DFT results

* Ta₆Bi₂P (P6̄2m): SCAN+rVV10 enthalpy of formation 0.03 eV atom⁻¹
* Ga2Se3 (P61): DFT (r2SCAN) enthalpy of formation -0.70 eV atom⁻¹; vs expt.: Ga2Se3 (phase not stated): formation enthalpy = -406 kJ/mol